{"formula": "Ca3Pt3Cu", "sg": "Cmcm", "case": "Zn substituting for Cu, 1 in 6", "xc": "HSE06 hybrid DFT", "electronic DOS in a window of about ±0.4 eV centered on the Fermi energy [states/eV per atom]": 0.295}
{"formula": "CaZnGe", "sg": "P63/mmc", "case": "neutral Zn on the Ge site (Zn_Ge), 24 atoms per supercell, pure elements as reference", "xc": "DFT-LDA", "remark": "doubtful: it includes the strain energy of another functional's geometry", "E_form [eV]": 1.5}
{"formula": "LaCeNi2Bi2", "sg": "P-4m2", "xc": "HSE06 hybrid DFT", "maximum spin magnetic moment on a single atom [μB]": 0.989}
{"formula": "Sc4BBrCl4", "sg": "C2/m", "xc": "HSEsol", "electronic DOS in a window of about ±0.2 eV centered on the Fermi energy [states/eV per atom]": 0.329}